With MVS, we obtain for a film, in (110) orientation, of ZrAg4 (thickness ≈ 14 Å, indexed as {210} in the underlying cubic cell) a work function of 4.32 eV.
With N12, we obtain for the (010) surface of Mg5Rh6Bi [Cmmm] (13.2 Å film) a work function of 4.02 eV.
With hybrid DFT (HSE06), we obtain for the (101) surface of tetragonal Ir3Ge [I4/mcm, tetragonal] (t_film = 6.6 Å) a work function of 4.91 eV.
Calculations on the (100) surface of tetragonal tantalum diarsenide [I4/mmm, tetragonal] (t_film = 10.2 Å) with optB88-vdW yield a work function of 4.59 eV.
With rev-vdW-DF2, we obtain for the (100) surface of Be4B [P4/nmm] (5.0 Å film) a work function of 4.90 eV.
Calculations on the (110) surface of tetragonal HfNbIn [I4mm, tetragonal] (t_film = 22.6 Å) with r2SCAN+D3(BJ) yield a work function of 4.48 eV.
With hybrid DFT (HSE06), we obtain for the (110) surface of monoclinic Hf2Nb2CN3 [P2/m, monoclinic] (t_film = 10.7 Å) a work function of 3.70 eV.
Calculations on the (100) surface of YScAs [P4/nmm] (6.1 Å film) with MS-PBEl yield a work function of 3.30 eV.
Calculations on a film, in (110) orientation, of lanthanum monoxide (approximately 10 Å thick) with DFT (r2SCAN) yield a work function of 2.34 eV.
With HISS, we obtain for a (110) film of Pt4Pd5Zn4 (about 14 Å thick (on the ordered crystal's own axes)) a work function of 4.98 eV.
Calculations on a film, in (001) orientation, of MgV5Ru6 (thickness ≈ 13 Å, indexed as {110} in the underlying cubic cell) with rev-vdW-DF2 yield a work function of 5.07 eV.
Calculations on the (010) surface of monoclinic ZrTiN [C2/m, monoclinic] (t_film = 7.9 Å) with DFT (PBEsol) yield a work function of 3.06 eV.
Calculations on the (110) surface of Sc2IrAl [P4/mmm] (11.6 Å film) with DFT (LDA) yield a work function of 4.18 eV.
Calculations on the (11-20) surface of rhombohedral HfZrTi2N4 [R-3m, rhombohedral] (t_film = 6.2 Å) with BLYP yield a work function of 2.44 eV.
Calculations on a 2D sheet of monoclinic HfZrTiTe6 [Cm, monoclinic] (1 monolayer) with rev-vdW-DF2 yield a work function of 5.02 eV.
With DFT (LDA), we obtain for the (110) surface of monoclinic RhIr2Te6 [C2/m, monoclinic] (t_film = 7.9 Å) a work function of 5.11 eV.